| formula | symmetry | case | method | remark | average electron effective mass [m0] |
|---|---|---|---|---|---|
| In3Ga4P6As | Cm | -1.5% biaxial strain in the (100) plane | GGA-PBEsol | - | 0.08 |
| BaPbTi2O6 | Amm2 | - | revTPSS | doubtful | 0.73 |
| SrCuSF | P4/nmm | -3.6% strain applied along the [001] axis | PBEsol+D3(BJ) | - | 0.34 |
| Sn3ZrS3Se5 | P3m1 | - | rev-vdW-DF2 | - | 0.47 |
| CsRbAgAs | P21/m | - | rSCAN | doubtful | 0.32 |
| Y2Si2S7 | C2/m | - | MGGAC | - | 0.48 |
| BaBiSbO6 | P312 | on the lattice of BaBiAsO6 | r2SCAN meta-GGA | - | 0.54 |
| Bi2SbGaS6 | R3m | - | rVV10 | doubtful | 0.28 |
| ordered Hg0.6Zn0.4S | I-4m2 | - | GGA-PBEsol | doubtful: the gap is so narrow that the bands may be inverted | 0.04 |
| LiNbO3-type MgTiO3 | - | +0.75% strain applied along the [1-100] axis | r2SCAN meta-GGA | doubtful: two programs disagree under PBEsol | 1.92 |
| CaHOBr | P63mc | - | HSE12 | - | 0.35 |
| Li2InBiBr6 | R-3 | - | r2SCAN meta-GGA | doubtful | 0.62 |
| BiS2 | C2/m | - | GGA-PBEsol | - | 0.35 |
| ZrGe2O6 | P-31m | - | DFT-LDA | doubtful | 0.78 |
| C20H8Se2 | P21/c | - | r²SCAN+D3(BJ) | - | 5.39 |
| ThRhAs | F-43m | - | r2SCAN meta-GGA | doubtful | 0.12 |